Relaxed structures from a DFT study of Mg on Al's site at the Al core of the 90° Shockley partial in AlAs (F-43m)

They can include metastable forms and reference structures, such as a clean host or a free molecule. Learned potentials proposed many of the starting structures, and made any amorphous part.

The defect in the dipole's cell (Al287As288Mg, charge -1), relaxed in r2SCAN:
576
Lattice="19.6482 -19.728 0.0167 22.0094 19.728 -0.0284 0 0 16.0645" pbc="T T T"
As 15.689 -13.563 0.02
Al 18.011 -12.74 0.017
As 10.992 -10.288 0.028
As 17.978 -10.272 0.014
Al 20.301 -9.455 0.009
As 20.33 -6.99 0.011
As 27.181 -7.042 0
Al 29.484 -6.265 0.019
Al 8.599 -6.172 0.019
Al 22.653 -6.166 0.004
As 29.509 -3.848 0.007
As 8.508 -3.721 0.02
As 22.777 -3.703 0.001
As 36.231 -3.714 0.049
Al 3.83 -2.87 0.013
As 38.199 -0.413 -0.004
Al 7.981 0.413 0.034
As 35.48 2.831 0.023
As 7.684 2.878 -0.004
As 21.19 2.874 -0.004
As 14.428 3.066 0.011
Al 23.534 3.7 -0.009
Al 37.796 3.693 0.002
Al 16.709 3.799 0.025
As 30.667 6.077 0.028
As 16.769 6.235 0.018
As 23.638 6.161 -0.001
Al 33 6.944 0.015
Al 12.171 7.033 0.003
Al 19.067 7.031 0.008
Al 25.976 6.964 0.001
As 25.999 9.431 0
As 12.159 9.462 -0.003
As 19.073 9.48 0.009
Al 28.327 10.247 0.011
Al 14.458 10.27 0.029
Al 21.375 10.298 0
As 28.29 12.714 -0.002
As 21.328 12.756 -0.003
Al 16.695 13.566 0.018
Al 23.636 13.572 -0.007
As 23.528 16.033 -0.017
Al 18.853 16.863 -0.001
Al 31.763 -2.95 0.115
As 31.458 -0.585 0.106
Al 35.817 0.353 0.105
Al 30.671 3.575 0.068
As 14.416 12.709 0.06
Al 13.953 0.693 0.339
Al 11.64 0.612 1.515
As 12.268 -3.627 1.907
Al 24.354 0.411 1.926
As 22.057 19.313 1.949
As 17.002 -16.846 2.024
Al 19.31 -16.024 2.016
As 19.19 -13.562 2.018
As 26.081 -13.527 1.991
Al 14.485 -12.768 2.029
Al 21.5 -12.746 2.01
As 14.476 -10.278 2.018
As 21.452 -10.285 2.014
As 28.341 -10.259 2.004
Al 23.76 -9.464 2.007
Al 30.656 -9.491 2.018
Al 9.828 -9.429 2.038
Al 16.809 -9.445 2.021
As 30.642 -7.069 2.012
As 16.84 -6.967 2.021
As 23.774 -7.006 2.011
As 9.838 -6.935 2.026
Al 19.181 -6.156 2.017
Al 26.08 -6.188 2.006
Al 12.19 -6.103 1.977
As 5.035 -3.685 2.031
As 19.3 -3.689 2.017
As 26.163 -3.734 2.003
Al 21.65 -2.863 2.003
Al 28.471 -2.926 2
Al 7.357 -2.807 2.049
Al 14.687 -2.826 2.003
As 28.809 -0.484 2.012
As 21.978 -0.41 1.985
Al 4.654 0.416 2.04
Al 17.53 0.424 2.042
Al 39.366 0.423 1.972
As 4.248 2.863 1.998
As 17.779 2.882 2.021
As 24.697 2.863 1.989
As 10.992 2.957 1.971
Al 27.083 3.643 1.986
Al 34.228 3.554 2.043
Al 20.083 3.715 2.014
Al 6.506 3.756 1.963
Al 13.252 3.829 2.004
As 27.149 6.122 2.001
As 34.165 6.066 2.015
As 20.186 6.174 2.013
As 13.309 6.26 2.02
Al 29.501 6.924 2.036
Al 8.72 7.036 1.975
Al 15.614 7.026 2.023
Al 22.499 7 2.008
As 29.517 9.418 2.018
As 15.615 9.466 2.028
As 22.525 9.462 2.008
Al 17.91 10.289 2.015
Al 24.844 10.281 2.006
As 17.862 12.739 2.013
As 24.81 12.747 2.003
Al 20.155 13.569 2.004
Al 27.13 13.577 2.007
As 20.041 16.022 1.992
Al 22.329 16.854 1.985
Al 32.912 -6.193 2.082
As 32.865 -3.753 2.145
Al 35.106 -2.797 2.057
As 7.016 -0.355 2.137
As 15.258 -0.423 2.082
As 34.591 -0.423 2.054
As 31.81 2.733 2.115
Al 31.222 0.306 2.294
As 11.853 -0.416 3.761
Al 27.656 0.395 3.921
Al 35.927 0.382 3.876
As 20.458 -16.855 4.031
Al 22.754 -16.028 4.025
As 15.702 -13.555 4.032
As 22.642 -13.571 4.024
Al 18.023 -12.735 4.027
Al 24.937 -12.743 4.016
As 10.994 -10.297 4.038
As 17.983 -10.268 4.026
As 24.889 -10.294 4.019
Al 20.305 -9.454 4.023
Al 27.187 -9.48 4.012
Al 13.317 -9.424 4.027
As 20.328 -6.99 4.024
As 27.179 -7.047 4.015
As 13.336 -6.934 4.015
Al 29.495 -6.32 4.014
Al 22.649 -6.169 4.019
Al 15.687 -6.127 4.037
Al 8.682 -6.029 4.031
As 29.487 -3.912 3.988
As 22.757 -3.707 4.017
As 36.276 -3.727 4.021
As 8.715 -3.507 4.029
Al 3.79 -2.883 4.022
Al 18.17 -2.85 4.034
Al 25.081 -2.884 4.006
Al 11.195 -2.781 3.953
As 3.449 -0.43 3.995
As 25.342 -0.428 3.995
As 38.288 -0.409 3.997
Al 1.134 0.417 3.998
Al 20.893 0.424 4.031
As 28.215 2.819 4.028
As 35.511 2.844 4.032
As 14.345 2.875 3.983
As 21.211 2.876 4.018
As 7.579 3.016 3.994
Al 16.637 3.709 4.019
Al 23.548 3.704 4
Al 37.82 3.705 4.005
Al 9.869 3.815 3.975
As 16.73 6.165 4.023
As 23.654 6.17 4.01
As 9.867 6.254 3.975
Al 32.999 6.934 4.02
Al 12.164 7.044 4.018
Al 19.034 6.991 4.017
Al 25.99 6.985 4.003
As 19.054 9.446 4.016
As 12.157 9.475 4.019
As 26.025 9.461 4.009
Al 14.462 10.265 4.032
Al 21.358 10.276 4.015
Al 28.358 10.299 4.014
As 14.434 12.701 4.045
As 21.312 12.733 4.011
As 28.36 12.79 4.006
Al 16.714 13.555 4.022
Al 23.618 13.554 4.007
As 23.498 16.011 3.998
Al 18.89 16.862 4.003
As 15.788 -3.654 4.053
As 18.546 -0.405 4.094
Al 14.12 0.406 4.083
Al 30.651 3.567 4.104
As 30.659 6.068 4.065
Al 31.71 -3.026 4.19
Al 8.062 0.614 4.214
As 31.236 -0.617 4.713
Al 10.367 0.62 5.362
As 28.915 -0.611 5.759
As 34.915 -0.45 5.935
As 10.992 2.945 5.943
Al 19.306 -16.021 6.048
As 19.186 -13.559 6.042
As 26.076 -13.527 6.04
Al 14.524 -12.73 6.041
Al 21.498 -12.744 6.038
As 14.494 -10.254 6.036
As 21.451 -10.282 6.036
As 28.342 -10.26 6.021
Al 23.76 -9.464 6.031
Al 30.651 -9.476 6.04
Al 9.83 -9.427 6.04
Al 16.825 -9.439 6.037
As 16.855 -6.971 6.038
As 23.773 -7.007 6.03
As 30.645 -7.046 6.041
As 9.838 -6.932 6.034
Al 19.191 -6.159 6.036
Al 26.084 -6.204 6.026
Al 12.181 -6.08 6.035
As 26.158 -3.754 6.017
As 5.006 -3.717 6.021
As 19.31 -3.697 6.039
As 12.24 -3.591 6.044
Al 28.479 -3.023 5.983
Al 21.653 -2.868 6.031
Al 35.149 -2.913 6.028
Al 7.315 -2.827 6.009
As 6.751 -0.425 6.022
As 21.978 -0.416 6.048
Al 4.483 0.407 6.036
Al 24.303 0.437 6.013
Al 39.387 0.432 6
As 4.23 2.869 6.023
As 17.75 2.873 6.03
As 24.674 2.883 6.021
Al 13.273 3.746 5.986
Al 20.068 3.702 6.021
Al 27.04 3.695 6.003
Al 34.316 3.678 6.043
Al 6.496 3.753 6.024
As 34.212 6.149 6.03
As 13.3 6.194 6.006
As 20.175 6.164 6.024
As 27.135 6.16 6.022
Al 8.719 7.029 5.987
Al 15.599 7.001 6.025
Al 22.492 6.989 6.017
Al 29.486 6.957 6.043
As 15.607 9.447 6.035
As 29.513 9.442 6.027
As 22.518 9.45 6.021
Al 17.907 10.264 6.024
Al 24.838 10.266 6.017
As 17.868 12.712 6.018
As 24.798 12.729 6.013
Al 20.156 13.557 6.021
Al 27.117 13.554 6.006
As 20.046 16.014 6.012
Al 22.332 16.851 6.01
As 22.074 19.315 6.008
As 16.994 -16.843 6.051
Al 32.948 -6.264 6.082
As 32.921 -3.832 6.135
Al 14.643 -2.795 6.079
Al 17.363 0.429 6.097
As 31.976 2.815 6.137
As 14.984 -0.348 6.231
Al 32.664 0.43 6.4
As 10.204 -0.417 7.625
Al 10.823 -2.79 7.94
As 25.523 -0.416 7.946
Al 27.922 0.412 7.864
Al 35.984 0.388 7.937
Al 9.886 3.791 7.938
As 22.656 -13.566 8.049
As 17.981 -10.268 8.05
As 24.91 -10.27 8.043
Al 20.304 -9.451 8.046
Al 27.215 -9.452 8.034
Al 13.319 -9.428 8.047
As 20.333 -6.986 8.047
As 27.229 -7 8.034
As 13.348 -6.944 8.037
Al 8.606 -6.154 8.04
Al 22.656 -6.163 8.039
Al 29.54 -6.205 8.043
As 36.282 -3.779 8.029
As 8.516 -3.697 8.025
As 22.777 -3.698 8.036
As 29.607 -3.746 8.029
Al 3.808 -2.884 8.038
Al 25.106 -2.863 8.016
As 38.303 -0.427 8.016
Al 7.922 0.379 7.981
Al 20.854 0.427 8.044
As 7.652 2.856 7.988
As 21.186 2.877 8.039
As 28.247 2.853 7.986
As 14.405 3.009 8.018
Al 23.526 3.709 8.028
Al 37.821 3.704 8.038
Al 16.687 3.771 8.032
As 9.861 6.228 7.985
As 16.753 6.212 8.036
As 23.635 6.168 8.032
Al 12.164 7.013 8.004
Al 19.053 7.015 8.033
Al 25.971 6.975 8.034
Al 33 6.952 8.034
As 12.158 9.444 8.016
As 25.998 9.44 8.032
As 19.062 9.466 8.037
Al 14.461 10.242 8.047
Al 21.367 10.283 8.031
Al 28.328 10.256 8.036
As 21.319 12.74 8.031
As 28.295 12.724 8.021
Al 16.722 13.506 8.029
Al 23.627 13.556 8.024
As 23.511 16.015 8.018
Al 18.892 16.836 8.024
As 20.472 -16.853 8.06
Al 22.77 -16.028 8.057
As 15.694 -13.557 8.055
Al 18.018 -12.735 8.052
Al 24.95 -12.724 8.051
As 10.992 -10.282 8.053
Al 15.698 -6.144 8.051
As 15.812 -3.679 8.061
Al 18.179 -2.868 8.055
As 3.48 -0.429 8.096
As 18.517 -0.419 8.076
Al 1.149 0.417 8.07
As 35.5 2.83 8.056
Al 30.656 3.617 8.086
As 30.659 6.104 8.051
As 14.432 12.68 8.08
Al 31.932 -3.014 8.204
Al 13.904 0.625 8.292
As 32.502 -0.61 8.692
Al 11.548 0.631 9.363
As 34.766 -0.604 9.826
As 28.812 -0.474 9.915
As 11.002 2.984 9.93
As 26.104 -13.577 10.042
As 21.458 -10.281 10.05
As 28.344 -10.284 10.037
Al 23.767 -9.457 10.049
Al 30.654 -9.509 10.038
As 30.639 -7.083 10.038
As 23.787 -6.998 10.044
As 9.833 -6.935 10.047
Al 26.096 -6.182 10.037
Al 12.166 -6.042 10.012
As 26.187 -3.722 10.023
As 12.192 -3.53 9.951
Al 21.655 -2.863 10.042
Al 28.501 -2.931 10.027
As 21.991 -0.411 10.035
Al 24.359 0.422 9.973
Al 39.351 0.43 10.041
As 4.29 2.862 10.043
As 24.692 2.871 10.023
Al 6.579 3.693 10.015
Al 20.065 3.713 10.049
Al 27.073 3.659 10.026
Al 13.248 3.862 9.97
As 27.144 6.133 10.035
As 34.157 6.073 10.039
As 20.172 6.172 10.046
As 13.307 6.28 10.032
Al 8.736 7.005 10.008
Al 15.617 7.026 10.041
Al 22.489 6.994 10.043
As 29.513 9.43 10.045
As 22.516 9.456 10.043
Al 17.913 10.28 10.049
Al 24.836 10.27 10.041
As 24.798 12.734 10.037
Al 20.157 13.558 10.042
Al 27.118 13.556 10.032
As 20.042 16.014 10.04
Al 22.33 16.848 10.029
As 22.032 19.306 10.039
As 17.006 -16.843 10.067
Al 19.317 -16.019 10.066
As 19.191 -13.559 10.058
Al 14.483 -12.769 10.062
Al 21.501 -12.742 10.054
As 14.475 -10.28 10.057
Al 9.829 -9.428 10.062
Al 16.81 -9.45 10.059
As 16.844 -6.975 10.066
Al 32.934 -6.302 10.13
Al 19.184 -6.162 10.057
As 5.007 -3.708 10.051
As 19.307 -3.695 10.066
Al 35.149 -3.033 10.054
Al 7.327 -2.868 10.051
Al 14.638 -2.838 10.055
As 7.03 -0.413 10.106
As 15.137 -0.416 10.143
Al 4.655 0.412 10.081
Al 17.462 0.431 10.108
As 31.77 2.781 10.139
As 17.747 2.884 10.052
Al 34.209 3.57 10.053
Al 29.493 6.943 10.065
As 15.617 9.461 10.056
As 17.864 12.729 10.055
As 32.894 -3.878 10.239
Al 31.065 0.401 10.378
As 10.913 -0.279 11.674
Al 27.719 0.382 11.92
Al 27.193 -9.493 12.045
As 27.18 -7.057 12.045
As 13.321 -6.908 12.036
Al 29.495 -6.327 12.046
Al 22.653 -6.169 12.049
As 29.487 -3.915 12.018
As 22.772 -3.709 12.043
As 8.609 -3.625 12.048
Al 25.095 -2.88 12.031
Al 10.964 -2.745 11.961
As 25.392 -0.427 12.01
As 38.134 -0.417 11.983
Al 35.743 0.406 11.997
Al 8.326 0.472 12.01
Al 14.031 0.584 12.047
As 28.222 2.818 12.049
As 7.736 2.877 12.025
As 35.467 2.856 12.048
As 14.295 2.999 12.021
Al 16.636 3.741 12.046
Al 23.543 3.696 12.041
Al 37.807 3.691 12.035
Al 9.981 3.78 12.009
As 9.892 6.22 12.011
As 23.646 6.161 12.045
Al 25.984 6.969 12.047
Al 12.173 7.051 12.046
As 26.012 9.442 12.045
As 12.155 9.476 12.045
As 28.326 12.752 12.039
Al 23.62 13.555 12.045
As 23.504 16.015 12.04
Al 18.871 16.858 12.039
As 20.483 -16.855 12.069
Al 22.786 -16.035 12.062
As 15.687 -13.57 12.065
As 22.654 -13.578 12.058
Al 24.955 -12.763 12.05
Al 18.011 -12.746 12.062
As 10.991 -10.29 12.067
As 17.98 -10.279 12.06
As 24.896 -10.309 12.051
Al 20.302 -9.461 12.056
Al 13.309 -9.408 12.055
As 20.335 -6.998 12.055
Al 8.644 -6.11 12.059
Al 15.68 -6.126 12.072
As 15.767 -3.65 12.091
As 36.265 -3.745 12.103
Al 3.802 -2.89 12.061
Al 18.158 -2.855 12.071
As 3.495 -0.434 12.058
As 18.513 -0.404 12.133
Al 1.154 0.417 12.061
Al 20.884 0.423 12.071
As 21.199 2.874 12.05
Al 30.637 3.618 12.146
As 30.651 6.102 12.093
As 16.726 6.191 12.056
Al 32.997 6.943 12.053
Al 19.035 7.002 12.053
As 19.052 9.458 12.059
Al 14.47 10.238 12.074
Al 21.359 10.28 12.052
Al 28.342 10.272 12.052
As 14.441 12.665 12.11
As 21.312 12.739 12.054
Al 16.713 13.532 12.071
Al 31.709 -3.026 12.225
As 31.207 -0.614 12.621
As 28.897 -0.631 13.794
Al 12.154 -6.056 14.048
As 26.141 -3.762 14.044
As 12.151 -3.545 14.033
Al 28.463 -3.046 14.028
As 7.054 -0.397 13.98
Al 4.679 0.411 14.015
Al 39.275 0.415 14.03
As 4.297 2.859 14.041
As 11.047 2.998 14.042
Al 6.584 3.691 14.04
Al 8.742 7.006 14.024
As 24.804 12.734 14.049
Al 27.124 13.556 14.048
Al 22.325 16.862 14.045
As 22.008 19.318 14.022
As 16.977 -16.851 14.075
Al 19.297 -16.034 14.07
As 19.178 -13.57 14.071
As 26.109 -13.579 14.051
Al 21.491 -12.754 14.064
Al 14.519 -12.729 14.074
As 14.491 -10.253 14.057
As 21.446 -10.292 14.065
As 28.344 -10.282 14.052
Al 23.754 -9.471 14.054
Al 30.649 -9.488 14.074
Al 9.829 -9.44 14.08
Al 16.823 -9.442 14.067
As 30.626 -7.062 14.077
As 16.857 -6.975 14.063
As 23.765 -7.015 14.057
As 9.826 -6.948 14.071
Al 32.923 -6.263 14.123
Al 19.194 -6.164 14.063
Al 26.074 -6.212 14.053
As 5.021 -3.706 14.064
As 19.32 -3.703 14.059
Al 7.342 -2.858 14.056
Al 21.665 -2.871 14.056
Al 35.086 -2.908 14.099
Al 14.566 -2.806 14.088
As 34.821 -0.451 14.052
As 22.011 -0.422 14.06
Al 24.352 0.42 14.051
Mg 11.512 0.493 14.116
Al 17.299 0.465 14.097
As 31.959 2.842 14.135
As 17.725 2.895 14.061
As 24.684 2.87 14.051
Al 20.062 3.705 14.053
Al 27.057 3.663 14.053
Al 34.286 3.687 14.09
Al 13.274 3.861 14.08
As 27.14 6.135 14.059
As 20.172 6.168 14.058
As 34.208 6.157 14.062
As 13.326 6.283 14.055
Al 29.487 6.949 14.094
Al 15.629 7.038 14.076
Al 22.492 6.988 14.053
As 29.509 9.432 14.066
As 15.621 9.473 14.087
As 22.52 9.452 14.056
Al 17.916 10.293 14.07
Al 24.84 10.267 14.054
As 17.864 12.742 14.082
Al 20.153 13.578 14.059
As 20.033 16.037 14.055
As 32.868 -3.839 14.184
As 14.789 -0.315 14.206
Al 32.547 0.432 14.352
Al 28.023 0.346 15.947
Al 24.944 -12.739 16.045
As 13.346 -6.948 16.036
As 15.804 -3.668 16.046
As 10.211 -0.522 16.022
As 18.511 -0.414 16.04
As 25.557 -0.424 15.996
Al 1.187 0.414 16.042
Al 20.861 0.424 16.037
As 28.27 2.811 16.03
Al 9.931 3.804 16.03
As 9.871 6.24 16.043
As 20.475 -16.86 16.069
Al 22.775 -16.041 16.062
As 22.652 -13.581 16.065
As 24.893 -10.29 16.058
Al 27.194 -9.479 16.058
Al 13.319 -9.432 16.067
Al 15.694 -6.139 16.063
Al 10.83 -2.864 16.06
Al 18.177 -2.865 16.06
Al 25.104 -2.859 16.054
As 3.565 -0.409 16.051
